Calculated properties

compound; space group; system; method; result
orthorhombic Ca2Sn; -; holes in the valence band; HSE06 + spin-orbit coupling; "maximum S²σ/τ at 300 K 3.8 ×10¹⁰ W/(m K² s); maximum S²σ/τ at 600 K 9.4 ×10¹⁰ W/(m K² s); maximum S²σ/τ at 900 K 14 ×10¹⁰ W/(m K² s)"
trigonal Ho2O2S; P-3m1; electrons in the conduction band; HSE; maximum power factor per unit relaxation time (PF/τ) for Seebeck magnitudes ≥ 100 μV/K at 300 K 7.1 ×10¹⁰ W/(m K² s)